According to HSE06 (relaxed in HSE06), H interstitial in amorphous In-Zn-O (In:Zn = 2:1) (Fermi level at the conduction band minimum, against ½H2) (remark: a learned potential made the glass; not checked against measurements) has a standard deviation of the formation energy over sites, charge state +1 of 0.23 eV.
According to optB88-vdW//r2SCAN+rVV10, the reaction N-H* + MoO2Cl2 → N-MoO2Cl* + HCl at a full inhibitor layer of CF3COOH (bound by CF3COOH + NH2* → C2O2F3* + NH3; 3.4 per nm²) on amorphous Si3N4, surface groups: 4.3 NH2/nm² + 4.3 NH/nm² (1.16 nm² cell) (remark: not checked against measurements; its edge-sharing tetrahedra may be unusually reactive; one patch of a glass that a learned potential made; the slab has a lower form) has a ΔE‡ relative to the separated reactants of 0.51 eV, an activation barrier relative to the adsorbed state of 1.33 eV, an energy change of reaction from isolated reactants to adsorbed products of 0.21 eV and a reaction energy including product desorption, relative to the separated reactants of 0.10 eV.